[RPBE on rescaled r2SCAN geometries] cubic molybdenum (space group Im-3m, #229), interstitial B paired with Al substituting for Mo, 108-site cell, d_pair = 1.96 Å, 4 host neighbors in common, CN(B–Mo) = 5 (remark: not checked against measurements; too high if a lone guest has a lower form; the interaction reaches far, so further shells and periodic images may matter): binding energy of the complex (positive if association is favoured) = 0.275 eV
[rev-vdW-DF2 on r2SCAN+rVV10 geometries] one Br atom on isolated graphene with one C6 ring removed and the dangling bonds of its 6 rim carbons each saturated by one H (remark: barely checked against measurements): Eb (most stable site, vs. free atom, positive when bound) = 1.39 eV, relative energy at the most stable site, ½ Br2 reference = -0.15 eV, energy relative to an adatom on the pristine sheet, at its deepest site = -0.53 eV
[r2SCAN meta-GGA] hexagonal ruthenium metal (space group P6_3/mmc, #194), defect pair of molybdenum and off-center fluorine, each replacing one ruthenium atom,, separated by 3.20 Å, their lattice sites by 2.65 Å, no host atom adjacent to both, 3 Ru around F, 96-site supercell (remark: this method missed its lab check on indium's pairs in Cu and Ag; may include binding to the vacancy beside F; the interaction reaches far, so further shells and periodic images may matter): binding energy of the complex (positive if association is favoured) = 0.011 eV
[rev-vdW-DF2 on r2SCAN+rVV10 geometries] one Pt atom on free-standing monolayer 1H-MoS2 with two S vacancies, one in each face and as close as they can be, at 4% biaxial tension (remark: the same calculation in r2SCAN+rVV10 missed its lab check): Eb at the lowest-energy site, relative to the free atom (positive = bound) = 5.89 eV, energy at the most stable site relative to an adatom on the pristine sheet = -2.53 eV
[rev-vdW-DF2 on r2SCAN+rVV10 geometries] one Cl atom on free-standing monolayer 1H-MoS2 with O in place of one S of the upper face (remark: barely checked against measurements): Eb (most stable site, vs. free atom, positive when bound) = 0.99 eV, relative energy at the most stable site, ½ Cl2 reference = 0.42 eV, energy relative to an adatom on the pristine sheet, at its deepest site = 0.00 eV
[rev-vdW-DF2 on r2SCAN+rVV10 geometries] Ca/1T-HfSe2 monolayer with one upper-face Se monovacancy (one Ca atom, no substrate) (remark: the same calculation in r2SCAN+rVV10 missed its lab check; a site away from the opening is lower): Eb at the lowest-energy site, relative to the free atom (positive = bound) = 2.85 eV, energy at the most stable site relative to an adatom on the pristine sheet = 0.38 eV
[HSE06+rVV10 on r2SCAN+rVV10 geometries] single Sc atom on free-standing graphene with a divacancy, 4 rim atoms replaced by N and O in turn (remark: the same calculation in r2SCAN+rVV10 missed its lab check): Eb at the lowest-energy site, relative to the free atom (positive = bound) = 5.13 eV, transition-state energy relative to the isolated atom, for passage through the sheet = -4.42 eV, energy at the most stable site relative to an adatom on the pristine sheet = -3.93 eV, energy of the penetration transition state referenced to the adatom on the pristine sheet = -3.22 eV
[PBEsol on rescaled r2SCAN geometries] orthorhombic nickel monosilicide (space group Pnma, #62), C-O pair (both atoms off-center substitutionals on Ni sites), MnP prototype, 96 sites in the supercell, d = 3.21 Å, site distance 3.34 Å, common host neighbours: 1, 4 Si + 1 Ni around C, 3 Si around O (remark: not checked against measurements; may include binding to the vacancies beside the guests; the interaction reaches far, so further shells and periodic images may matter): binding energy of the complex (positive if association is favoured) = -0.223 eV
[RPBE on r2SCAN+rVV10 geometries] one Sc atom on free-standing monolayer 1T-PtSe2 with two Se vacancies, one in each face and as close as they can be (remark: the same calculation in r2SCAN+rVV10 missed its lab check; a lower state that displaces an atom of the sheet isn't counted): Eb at the lowest-energy site, relative to the free atom (positive = bound) = 5.67 eV, energy at the most stable site relative to an adatom on the pristine sheet = -2.13 eV
[r2SCAN+rVV10] one Sb atom on a free-standing pristine ZrS2 monolayer with the octahedral 1T structure (remark: this method missed its lab check; may not be converged): Eb at the lowest-energy site, relative to the free atom (positive = bound) = 0.55 eV
[r2SCAN+rVV10] Cs adatom on a free-standing 1H-WSe2 monolayer with a nearest-neighbour Se divacancy in the top layer (remark: this method missed its lab check): Eb at the lowest-energy site, relative to the free atom (positive = bound) = 2.75 eV, transition-state energy relative to the isolated atom, for passage through the sheet = 7.34 eV, energy at the most stable site relative to bulk Cs = -1.97 eV, E_f of the penetration transition state (μ_Cs = bulk Cs) = 8.12 eV, energy at the most stable site relative to an adatom on the pristine sheet = -1.29 eV, energy of the penetration transition state referenced to the adatom on the pristine sheet = 8.80 eV
[RPBE on rescaled r2SCAN geometries] cubic copper (space group Fm-3m, #225), Co_Cu–F_Cu defect pair, cell with 108 lattice sites, actual separation 2.12 Å, nominal site separation 2.53 Å, 2 mutual host neighbours (remark: the same calculation in r2SCAN missed its lab check on indium's pairs in Cu and Ag): binding energy of the complex (positive if association is favoured) = -0.001 eV
[RPBE on r2SCAN+rVV10 geometries] single Ta atom on suspended pristine single-layer 1H-WSe2, 2% biaxial tension applied (remark: the same calculation in r2SCAN+rVV10 missed its lab check): Eb at the lowest-energy site, relative to the free atom (positive = bound) = 3.41 eV
[RPBE on r2SCAN+rVV10 geometries] single V atom on free-standing monolayer 1H-MoSe2 with one Se of the top layer substituted by O (remark: the same calculation in r2SCAN+rVV10 missed its lab check; a lower state that displaces an atom of the sheet isn't counted): Eb at the lowest-energy site, relative to the free atom (positive = bound) = 2.09 eV, energy at the most stable site relative to an adatom on the pristine sheet = -0.54 eV
[RPBE on rescaled r2SCAN geometries] cubic cobalt metal (space group Fm-3m, #225), interstitial O paired with Mn substituting for Co, 108-site cell, d_pair = 1.94 Å, 4 host neighbors in common, CN(O–Co) = 5 (remark: not checked against measurements; the functionals find different magnetic states): binding energy of the complex (positive if association is favoured) = 0.221 eV
[RPBE on rescaled r2SCAN geometries] cubic metallic rhodium (space group Fm-3m, #225), interstitial N paired with Al substituting for Rh, 108-site cell, d_pair = 3.38 Å, 3 host neighbors in common, CN(N–Rh) = 6 (remark: not checked against measurements): binding energy of the complex (positive if association is favoured) = 0.121 eV
[PBEsol on rescaled r2SCAN geometries] Al (space group Fm-3m), Cu-S pair (Cu on Al's site and S off-centre on a vacant Al site), 108-site supercell, 3.86 Å apart, on lattice sites 3.99 Å apart, sharing 2 host neighbours, S beside 3 Al (remark: the same calculation in r2SCAN missed its lab check on indium's pairs in Cu and Ag; may include binding to the vacancy beside S; may not be converged with the k-mesh): binding energy of the complex (positive if association is favoured) = 0.002 eV
[r2SCAN meta-GGA] cubic ruthenium monoaluminide (space group Pm-3m, #221), interstitial O paired with Cu substituting for Ru, CsCl structure type, 108 lattice sites, pair separation 4.71 Å, no common host nearest neighbours, O with 2 Al and 3 Ru nearest neighbours (remark: not checked against measurements; the interaction reaches far, so further shells and periodic images may matter): binding energy of the complex (positive if association is favoured) = -0.077 eV
[r2SCAN+rVV10] one Cl atom on free-standing graphene with a single C vacancy whose 3 rim atoms are replaced by N (remark: barely checked against measurements): Eb (most stable site, vs. free atom, positive when bound) = 1.34 eV, relative energy at the most stable site, ½ Cl2 reference = -0.05 eV, energy relative to an adatom on the pristine sheet, at its deepest site = -0.45 eV
[rev-vdW-DF2 on r2SCAN+rVV10 geometries] one Ca atom on free-standing graphene with a six-atom hole (one ring) whose 6 rim atoms each carry one F (remark: the same calculation in r2SCAN+rVV10 missed its lab check; a lower state that displaces an atom of the sheet isn't counted): Eb at the lowest-energy site, relative to the free atom (positive = bound) = 1.84 eV, energy at the most stable site relative to an adatom on the pristine sheet = -0.92 eV
[r2SCAN+rVV10] Nb adatom on free-standing O-doped 1H-WS2 monolayer (one upper-face S replaced by O) (remark: this method missed its lab check; a lower state that displaces an atom of the sheet isn't counted): Eb at the lowest-energy site, relative to the free atom (positive = bound) = 2.52 eV, energy at the most stable site relative to bulk Nb = 4.25 eV, energy at the most stable site relative to an adatom on the pristine sheet = -0.45 eV
[r2SCAN+rVV10] one lead atom on an unsupported InSe monolayer with one selenium vacancy on the upper side (remark: this method missed its lab check): Eb at the lowest-energy site, relative to the free atom (positive = bound) = 2.50 eV, transition-state energy relative to the isolated atom, for passage through the sheet = -0.74 eV, energy at the most stable site relative to bulk Pb = 0.60 eV, E_f of the penetration transition state (μ_Pb = bulk Pb) = 2.36 eV, energy at the most stable site relative to an adatom on the pristine sheet = -1.35 eV, energy of the penetration transition state referenced to the adatom on the pristine sheet = 0.41 eV
[RPBE on r2SCAN+rVV10 geometries] single Ca atom on S-deficient freestanding monolayer 1T-HfS2, with a closest pair of S atoms removed from the top and bottom surfaces (remark: the same calculation in r2SCAN+rVV10 missed its lab check): Eb at the lowest-energy site, relative to the free atom (positive = bound) = 2.57 eV, transition-state energy relative to the isolated atom, for passage through the sheet = -0.68 eV, energy at the most stable site relative to an adatom on the pristine sheet = 0.41 eV, energy of the penetration transition state referenced to the adatom on the pristine sheet = 2.29 eV
[RPBE on r2SCAN+rVV10 geometries] one gallium atom on an unsupported 1H-MoTe2 monolayer with a pair of tellurium vacancies stacked directly above one another in the two faces (remark: the same calculation in r2SCAN+rVV10 missed its lab check; at its deepest site the atom has taken the place of one Mo, which it pushed off): Eb at the lowest-energy site, relative to the free atom (positive = bound) = 1.94 eV, energy at the most stable site relative to an adatom on the pristine sheet = -1.18 eV
[rev-vdW-DF2 on r2SCAN+rVV10 geometries] one C atom on free-standing graphene with a single C vacancy whose 3 rim atoms are replaced by N (remark: barely checked against measurements): Eb (most stable site, vs. free atom, positive when bound) = 7.72 eV, energy relative to an adatom on the pristine sheet, at its deepest site = -6.38 eV
[RPBE-D3(0) on r2SCAN+rVV10 geometries] one O atom on free-standing monolayer h-BN with a 21.8° tilt boundary of pentagons and heptagons, with B-B bonds, the relaxed defect's two sides differ, and one is called the upper (remark: barely checked against measurements): Eb (most stable site, vs. free atom, positive when bound) = 6.75 eV, relative energy at the most stable site, ½ O2 reference = -3.86 eV, energy relative to an adatom on the pristine sheet, at its deepest site = -5.14 eV
[PBEsol on rescaled r2SCAN geometries] Ir (space group Fm-3m), Ru-O pair (Ru on Ir's site and O off-centre on a vacant Ir site), 108-site supercell (remark: the same calculation in r2SCAN missed its lab check on indium's pairs in Cu and Ag; may include binding to the vacancy beside O): Eb of the most stable configuration found (Eb > 0 for attraction) = 0.238 eV
[r2SCAN+rVV10] one Br atom on free-standing monolayer h-BN, six-atom hole of one ring (remark: barely checked against measurements): Eb (most stable site, vs. free atom, positive when bound) = 3.47 eV, relative energy at the most stable site, ½ Br2 reference = -2.32 eV, energy relative to an adatom on the pristine sheet, at its deepest site = -2.95 eV
[PBEsol on rescaled r2SCAN geometries] cubic wolfram (space group Im-3m, #229), pair of O atoms occupying interstitial sites, supercell size: 108 sites (remark: not checked against measurements; the interaction reaches far, so further shells and periodic images may matter): Eb of the most stable configuration found (Eb > 0 for attraction) = 1.252 eV
[RPBE-D3(0) on r2SCAN+rVV10 geometries] one S atom on free-standing monolayer h-BN with a 21.8° tilt boundary of pentagons and heptagons, with B-B bonds, the relaxed defect's two sides differ, and one is called the upper (remark: barely checked against measurements; a lower site may be missing): Eb (most stable site, vs. free atom, positive when bound) = 3.51 eV, energy relative to an adatom on the pristine sheet, at its deepest site = -2.78 eV
[RPBE on r2SCAN+rVV10 geometries] single Ta atom on suspended 1H-MoS2 monolayer with a nearest opposite-face pair of S vacancies at 4% biaxial tension (remark: the same calculation in r2SCAN+rVV10 missed its lab check): Eb at the lowest-energy site, relative to the free atom (positive = bound) = 6.30 eV, transition-state energy relative to the isolated atom, for passage through the sheet = -4.34 eV, energy at the most stable site relative to an adatom on the pristine sheet = -3.48 eV, energy of the penetration transition state referenced to the adatom on the pristine sheet = -1.52 eV
[HSE06+rVV10 on r2SCAN+rVV10 geometries] one Cd adatom on unsupported monolayer graphene bearing a divacancy in the 555-777 configuration (remark: the same calculation in r2SCAN+rVV10 missed its lab check): Eb at the lowest-energy site, relative to the free atom (positive = bound) = 0.19 eV, transition-state energy relative to the isolated atom, for passage through the sheet = 6.89 eV, energy at the most stable site relative to an adatom on the pristine sheet = -0.01 eV, energy of the penetration transition state referenced to the adatom on the pristine sheet = 7.06 eV